Calculations on MgO$_4$Sr$_3$ in Pm$\bar{3}$m with PBEsol+U yield a bulk modulus of 102 GPa.
Calculations on matlockite-type gadolinium oxychloride with optB86b-vdW+U+SOC yield a largest spin moment on one atom of 6.803 μB and a largest orbital moment on one atom, in size of 0.009 μB.